Simulation summary

Calculations on an In atom (bonded to 6 O; 3.00 Å from the defect) at interstitial H (charge +1; as a hydroxyl; nearest metals Ga at 2.3 Å, Ga at 2.3 Å, Zn at 2.5 Å, In at 2.9 Å and In at 3.0 Å) in underdense amorphous InGaZnO₄ of density 5.53 g/cm³ with HSE06 on r²SCAN geometries (remark: such values missed their lab check, which had only other elements; a learned potential made the glass; includes a lasting rearrangement of the glass; the sign means little, as η is near 1) yield a C_Q (e²qQ/h) of ¹¹⁵In of 109 MHz.

Calculations on the band of the symmetric Si-O stretch of OH bonded to Si (mixed with the Si-O stretch of OH bonded to Si; motion of the slab's own bonds; one mode per cell) on amorphous SiO2 with 4.1 OH per nm² (1.5 nm² cell) with DFT-PBEsol (remark: such values missed their lab check in r2SCAN+rVV10; one small patch, and a learned potential made the glass) yield a harmonic normal-mode frequency of 876 1/cm.